Computed values

vdW-DF-C09 predicts that Zr4Ti2BSb2 (space group Amm2) (remark: doubtful: it includes the strain energy of another functional's geometry) has an energy of mixing ΔE_mix (reference states: Ti6BSb2 and Zr6BSb2, both in space group P-62m) of -24.88 meV per atom.